{"compound": "Y₂MnGa₈", "space_group": "No. 65", "system": "substitutional La impurity at the Y site (La_Y), 1/6 substitution", "method": "PBEsol", "near-Fermi-level density of states (DOS, window half-width ≈ 0.4 eV) [states/eV per atom]": 0.490, "DOS spin polarization near E_F [%]": -30.62, "M_tot per cell [μ_B]": 5.025, "highest spin magnetic moment among all atomic sites [μ_B]": 1.846}
{"compound": "CaScZn₄", "space_group": "No. 216", "system": "substitutional Zr impurity at the Sc site (Zr_Sc), 1/4 substitution", "method": "r2SCAN+D3(BJ)+SOC", "near-Fermi-level density of states (DOS, window half-width ≈ 0.4 eV) [states/eV per atom]": 0.494}
{"compound": "La3Pt4Ge2Si2", "space_group": "Immm", "method": "SOGGA11", "near-Fermi-level density of states (DOS, window half-width ≈ 0.4 eV) [states/eV per atom]": 0.643}
{"compound": "Nb₇C₃N₄", "space_group": "No. 187", "system": "substitutional P impurity at the N site (P_N) (site 2 of 2), x_P = 8.33%", "method": "r²SCAN", "near-Fermi-level density of states (DOS, window half-width ≈ 0.4 eV) [states/eV per atom]": 0.463}